Computed values

Hf4AlSnC2 (P-6m2) was studied in PET-OMAD-S (machine-learned potential), where its formation energy equals -0.79 eV per atom. LaLuV2O8 (I-4m2) (+1% biaxial strain in the (001) plane) was studied in DD-r²SCANH, where its computed smallest direct gap equals 5.598 eV. Within DFT (r2SCAN), CsRbS2 (Pmc21) is found to have a mean electron effective mass of 1.36 electron masses. Within PET-OMAD-S (machine-learned potential), orthorhombic CuPdS₂ (#53) is found to have a bulk modulus of 86 GPa. Within r²SCANh, rhombohedral AlBP₂ (#160) (-1% uniaxial strain along [0001]) is found to have a computed smallest direct gap of 2.426 eV, an energy relative to the unstrained cell of 1.402 meV/atom and a uniaxial stress, positive in tension of -2.834 GPa. Within PBEsol+DMFT, rhombohedral Pt₃Pd₂NiSb₆ (#148) is found to have a largest lasting moment of a d shell in the paramagnet of 0.107 μB, a largest instantaneous moment of a d shell of 0.973 μB and a mass enhancement of the quasiparticles of 1.087. Within N12, hexagonal AlNi₂ (#189) is found to have a density of states within about 0.2 eV of the Fermi level of 0.595 states/eV per atom. Within SevenNet-l3i5 (machine-learned potential), orthorhombic Ni₃Rh₂ (#71) (-1% biaxial strain in the (100) plane) is found to have a volume of 12.3 Å³ per atom. Within hybrid DFT (HSE06), trigonal GaNbTiC (#164) is found to have a formation energy of -0.80 eV per atom. NbMoSe3Te (P3m1) (-3% biaxial strain in the (0001) plane) was studied in rev-vdW-DF2, where its lowest optical phonon at the zone centre (negative if imaginary) equals 22.56 cm⁻¹. rhombohedral Cs₂LaKI₆ (#146) was studied in DFT (PBEsol), where its bulk modulus equals 9 GPa. Ti2CuZn (Cmmm) was studied in hybrid DFT (HSE06), where its net magnetic moment equals 0.51 μB per atom. Within DD-r²SCANH, triclinic Sr₂Si₃GeO₁₀ (#2) is found to have a computed smallest direct gap of 7.877 eV. Within DFT (r2SCAN), cubic ZnIn (#227) (remark: doubtful) is found to have a mean Fermi velocity of 13.73 10⁵ m/s. rhombohedral Pb₃GeO₈ (#148) was studied in PET-OMat-S (machine-learned potential) (remark: without LO-TO splitting), where its highest zone-center phonon frequency equals 585 cm⁻¹. tetragonal GaIn₂Zr (#139) was studied in hybrid DFT (HSE06), where its volume equals 20.6 Å³ per atom. Within BLYP, tetragonal Cu₂Nb (#139) (on the lattice of NbNi2) is found to have a density of states within about 0.2 eV of the Fermi level of 0.827 states/eV per atom and a mean Fermi velocity of 3.234 10⁵ m/s. Within AM05, ScTaO4 (C2/c) (on the lattice of LuTaO4) is found to have a computed smallest direct gap of 3.711 eV. Within TM, cubic AlY₃N (#221) (+1.6% biaxial strain in the (111) plane, other dimensions held) is found to have a density of states within about 0.2 eV of the Fermi level of 0.423 states/eV per atom, an energy relative to the unstrained cell of 7.498 meV/atom and a mean in-plane stress, positive in tension of 3.487 GPa. Within DFT (PBEsol), monoclinic VRbI₆ (#12) is found to have a formation energy of -0.78 eV per atom. Within DFT (PBEsol), TiRhGa (P63/mmc) is found to have a bulk modulus of 184 GPa. BaCdAu2Zn (F222) was studied in DFT (PBEsol) (remark: doubtful: it relaxed to a cell whose proportions differ from the given one's by over 8%; without LO-TO splitting), where its highest zone-center phonon frequency equals 134 cm⁻¹. orthorhombic Bi₂SiO₅ (#36) was studied in hybrid DFT (HSE06), where its formation energy equals -1.83 eV per atom. Within DFT (r2SCAN), tetragonal MgCs₂I₄ (#139) is found to have a highest zone-centre vibration of the computed cell of 174.9 cm⁻¹.